Simulation summary

Zr₂HfO [#52] was studied in phonons alone in r2SCAN, at 300 K, where its r2SCAN electron mean free path at 300 K equals 4.7 nm.
Within phonons alone in r2SCAN, at 300 K, Au₂Na₂K [#136] is found to have a r2SCAN electron mean free path at 300 K of 13.8 nm.
Within phonons alone in r2SCAN, at 300 K, Ru₃HfDy₂ [#123] is found to have a r2SCAN electron mean free path at 300 K of 18.3 nm.
AlCuDy [#189] was studied in phonons alone in r2SCAN, at 300 K, where its r2SCAN electron mean free path at 300 K equals 4.7 nm.
Within phonons alone in r2SCAN, at 300 K, BaPd2As2 [P4/mmm] is found to have a r2SCAN electron mean free path at 300 K of 9.1 nm.
Al₃Zn₅Ag₃ [#156] was studied in phonons alone in r2SCAN, at 300 K, where its r2SCAN electron mean free path at 300 K equals 12.4 nm.
ScAu4 [I4/m] was studied in phonons alone in r2SCAN, at 300 K, where its r2SCAN electron mean free path at 300 K equals 16.4 nm.
Within phonons alone in r2SCAN, at 300 K, CuTbGeH₂ [#194] is found to have a r2SCAN electron mean free path at 300 K of 44.4 nm.
SrC₆F [#187] was studied in phonons alone in r2SCAN, at 300 K, where its r2SCAN electron mean free path at 300 K equals 23.2 nm.
Within phonons alone in r2SCAN, at 300 K, Al₂Ag₅Ni [#123] is found to have a r2SCAN electron mean free path at 300 K of 20.8 nm.
Within phonons alone in r2SCAN, at 300 K, Nd₂B₅C₃ [#38] is found to have a r2SCAN electron mean free path at 300 K of 15.3 nm.
Within phonons alone in r2SCAN, at 300 K, Ti₄HfB₄C₃ [#164] is found to have a r2SCAN electron mean free path at 300 K of 29.0 nm.